First-principles data

According to PET-OMAD-S+D3(BJ) (machine-learned potential), In2GaTeSe2 (space group P3m1) (ε = +1.6% along [11-20], all other strain components zero) has a strain energy Es of 1.369 meV per atom and a σ_uniaxial (tensile > 0) of 1.025 GPa.
At the r2SCAN+rVV10 level, BAlIn2N3P (space group Amm2) shows a theoretical band-gap energy of 0.54 eV.
According to r2SCAN, IrZn6 (space group Fm-3m) has an electronic DOS in a window of about ±0.2 eV centered on the Fermi energy of 0.294 states/eV per atom.
At the PBEsol level, ordered AlP0.5Sb0.5 (space group R3m) (-3% isotropic strain within the (10-10) plane) shows a strain energy Es of 18.91 meV per atom and an average in-plane normal stress (+ tensile, − compressive) of -4.129 GPa.
At the PBEsol level, InPt2Te3 (space group P-3m1) (remark: without LO-TO splitting) shows a highest Γ-point phonon frequency of 149 cm^-1.
According to Stillinger-Weber (force field), ordered Hg0.75Zn0.25Te (space group Amm2) (pressurized to 4 GPa) has a lowest zone-centre optic mode frequency (negative when imaginary) of 38.11 cm^-1.
According to PBEsol, SnPbSi (space group P-3m1) has a lowest zone-centre optic mode frequency (negative when imaginary) of 20.26 cm^-1.
According to r2SCAN, GaAl2PAs2 (space group P3m1) (pressurized to 4 GPa) (remark: without LO-TO splitting) has a highest Γ-point phonon frequency of 452 cm^-1.
At the HSE06 level, Hf2AlC (space group R-3m) (with the lattice vectors of Hf2GaC) shows a theoretical band-gap energy of 0.00 eV.
According to PBEsol, Y2Zn6Ga (space group P-3m1) has a lowest zone-centre optic mode frequency (negative when imaginary) of 86.13 cm^-1.
At the rVV10 level, NbSSe (space group P3m1) shows an electronic DOS in a window of about ±0.4 eV centered on the Fermi energy of 0.739 states/eV per atom.
At the r2SCAN level, PoGa2S4 (space group I4/m) (+1.2% biaxial strain in the (001) plane) shows a strain energy Es of 0.821 meV per atom and an average in-plane normal stress (+ tensile, − compressive) of 0.428 GPa.
At the EAM (force field) level, B19 TiPt (-1% isotropic strain within the (001) plane) (remark: without LO-TO splitting) shows a highest Γ-point phonon frequency of 268 cm^-1.
At the MACE-MPA-0 (machine-learned potential) level, Ni2Ag3 (space group R-3m) shows a lowest zone-centre optic mode frequency (negative when imaginary) of 46.09 cm^-1.
According to r2SCAN+rVV10, CaCdZnTe2Se (space group C2) has a theoretical band-gap energy of 1.51 eV.
According to r2SCAN, ordered Mg0.75Zn0.25Se0.25Te0.75 (space group Cm) (remark: without LO-TO splitting) has a highest Γ-point phonon frequency of 290 cm^-1.